{"compound": "HfPd7", "space_group": "Fm-3m, #225", "system": "at p = 3 GPa", "method": "GFN1-xTB (tight binding)", "shear modulus (Hill average) [GPa]": 38.96, "Young's modulus (Hill average) [GPa]": 107.1, "elastic constant C11 [GPa]": 175.6, "elastic constant C12 [GPa]": 125.6, "elastic constant C44 [GPa]": 52.46, "Poisson's ratio (Hill average)": 0.374}